First-principles data

Crystal	Case	Functional	Bader charge of the V atom in charge state +2 [e]	Bader charge of the V atom in charge state +1 [e]	Bader charge of the V atom in charge state 0 [e]	Bader charge of the V atom in charge state -1 [e]
alpha-AlF3	vanadium on the aluminum site	DFT-r2SCAN	2.66	2.47	2.16	1.63